Q: What does DFT-PBEsol give for the band of the C-O stretch of O bonded to C and Hf (mixed with the Hf-O stretch of O bonded to C and Hf; one mode per cell) at the reacting site after the step O-HfCl3* + tBuOH → O-HfCl2(OtBu)* + HCl (earlier: HfCl4 binds at O-H and loses Cl as HCl) on alpha-cristobalite SiO₂ (101) surface carrying 4.9 × 10¹⁴ single silanols/cm² (cell area 1.6 nm²) (remark: not checked against measurements; the product may have lower forms; rough, from few k-points)?
A: The infrared intensity (per cell, summed over both in-plane directions) is 350 km/mol.

Q: What does DFT-PBEsol give for the band of the wag of CH2 bonded to two C (one mode per cell) at the reacting site after the step Si-H* + Si(nPr)Cl3 → Si-Si(nPr)Cl2* + HCl on Si(100)-(2×1)-H phase with all dimers doubly occupied as H–Si–Si–H (cell area 1.2 nm²) (remark: not checked against measurements; the product may have lower forms)?
A: The infrared intensity (per cell, field normal to the surface) is 0.2 km/mol.

Task: estimate the rev-vdW-DF2 result for the band of the in-plane vibration of H bonded to three Ru (the higher in wavenumber of 2 such; 2 modes per cell) at the reacting site after the step H2 → H* + H* (H2 dissociates at a bond to H) on Ru(0001), with a quarter layer of O in hcp hollows (2×2) (1.0 nm² cell) (remark: not checked against measurements; the product may have lower forms).
Answer: infrared intensity (per cell, field normal to the surface) 0.0 km/mol

Q: What does DFT-PBEsol give for the band of the antisymmetric C-H stretch of CH3 bonded to N (one mode per cell) at the reacting site after the step N-Hf(NH2)(NEtMe)2* + NH3 → N-Hf(NH2)2(NEtMe)* + HNEtMe (earlier: Hf(NEtMe)4 binds at N-H and loses NEtMe as HNEtMe, then NH3 replaces the grafted group's NEtMe with NH2, releasing HNEtMe) on β-Si₃N₄(0001) with surface densities of 6.0 nm⁻² for NH₂ and 6.0 nm⁻² for NH (cell area 1.5 nm²) (remark: not checked against measurements; the product may have lower forms)?
A: The infrared intensity (per cell, field normal to the surface) is 1.9 km/mol.

Q: What does DFT-PBEsol give for the band of the umbrella of CH3 bonded to Al (2 modes per cell) at the reacting site before the step O-H* + O-AlMe2* → (O)2AlMe* + CH4 (earlier: AlMe3 monomer binds at O-H and loses Me as CH4) on a-InGaZnO₄ (6.9 OH/nm²) (cell area 1.2 nm²) (remark: not checked against measurements; one small patch, and a learned potential made the glass; rough, from few k-points)?
A: The infrared intensity (per cell, summed over both in-plane directions) is 67 km/mol.